DFT results

[r²SCAN+rVV10] Cs4MgF6 (R-3c), (10-11) slab: surface energy per unit area = 0.4 J/m²
[r2SCAN] Y4AgSe3 (Cmmm): mean atomic volume = 25 Å³/atom
[r2SCAN] Mg3CdGa8Sn4N16 (I-4m2), (114) surface: surface energy per unit area = 1.8 J/m²
[band alignment (HSE06, as a correction to r²SCAN+rVV10)] BeTe (F-43m), (110) surface: HSE06 driving force for photocatalytic H₂ evolution at pH 7 = 1.04 eV, band-edge overpotential for oxygen evolution χ(O₂) at pH 7 (HSE06) = 0.39 eV, HSE06 limiting driving force for water splitting at pH 7 on the most stable surface = 0.39 eV
[r2SCAN] Ni4Ga3Ge (R3): heat of formation = -0.4 eV per atom
[r2SCAN] Lu2IrGa8 (P4/mmm), (100) slab: surface energy per unit area = 1.2 J/m²
[r²SCAN+rVV10] CrI2Cl (C2/m): mean atomic volume = 31 Å³/atom
[r2SCAN] LiNbO3-type LiOsO3 (R3c): net spin moment = 0.0 μB/atom
[r2SCAN] Li2SiO3 (Cmc2_1): mass density = 2.55 g/cm^3, energy relative to the most stable decomposition products = -42 meV atom⁻¹, crystal binding energy relative to isolated atoms = 5.44 eV per atom [observed: density = 2.52 g/cm³ (298 K)]
[r2SCAN] KEr2CuSe4 (Cmcm), (130) surface (remark: 4f levels left out): ionization energy = 4.5 eV
[band alignment in G0W0 (on r²SCAN's bands)] orthorhombic GeS2 (Fdd2), (111) surface: ionization energy (G0W0) = 7.69 eV, EA (G0W0) = 3.55 eV, G₀W₀ band-edge margin for HER at pH 7 = 0.48 eV, hole driving force for water oxidation (G0W0, pH 7) = 2.44 eV, min(HER margin, OER margin) at pH = 7 (G0W0, lowest-energy facet) = 0.48 eV
[r²SCAN+rVV10] Zr4GaP (P4/mcc), (001) slab: surface energy per unit area = 2.1 J/m²
[r2SCAN] Ti8V15O52(PO4) (R3): heat of formation = -2.7 eV per atom
[r2SCAN] BaPdSn3 (I4mm), H(i): interstitial hydrogen binding energy = -0.50 eV, relaxation volume Ω_rel of an interstitial hydrogen atom = 4.8 Å³, ΔM_tot of the cell on adding one H atom = 0.00 Bohr magnetons
[r²SCAN+U] LuCuO3 (Pnma): calculated band gap volume deformation potential = 0.18 eV, hydrostatic pressure coefficient of Eg = -1.2 meV per GPa, calculated direct-gap volume deformation potential aV = -1.00 eV
[r²SCAN+rVV10] SrNi7C32O32 (R3): mass density = 1.95 g/cm^3, energy relative to the most stable decomposition products = 496 meV atom⁻¹, crystal binding energy relative to isolated atoms = 5.81 eV per atom
[r²SCAN+U] UTa2O7 (Imma): mean atomic volume = 14 Å³/atom
[r2SCAN] Zr2Te (P6_3/mmc): calculated band-gap energy = 0.0 eV
[r²SCAN+rVV10] Tl2CrO4 (Pnma): heat of formation = -1.6 eV per atom [observed: formation enthalpy = -225.8 kcal/mol (298 K)]
[HSE06] akimotoite (MgSiO3) (R-3): calculated lowest direct bandgap = 8.30 eV, mass density = 3.82 g/cm^3, energy relative to the most stable decomposition products = 108 meV atom⁻¹ [observed: density = 3.81 g/cm³ (ilmenite type, from unit cell); MgSiO3 (enstatite, Pbca): band gap = 8.8 eV (300 K, normal-incidence specular reflectance)]
[r²SCAN+rVV10] GaSiS3 (P-31m), (10-13) slab: surface energy per unit area = 0.3 J/m²
[PBEsol] W23Rh48Si (Pm): mean atomic volume = 14 Å³/atom
[r2SCAN] Cs24Pr7LuO24 (Cm), (110) slab (remark: perhaps lowered by a distortion): surface energy per unit area = 0.2 J/m²
[r2SCAN] anti-CdI2-type Ta2C, (0001) slab: r2SCAN-calculated energy of nondissociative adsorption of H2O = -0.78 eV